DFT results

| compound | symmetry | case | functional | ΔE_sub [eV] |
|---|---|---|---|---|
| Pt2PdAl | Fmmm | Ge substituting for Al, 1 in 8 | hybrid DFT (HSE06) | 1.19 |
| Cl3MgRb | Pm-3m, No. 221 | Pb_Mg center, on 1 of 7 sublattice sites | DFT (PBEsol) | 2.72 |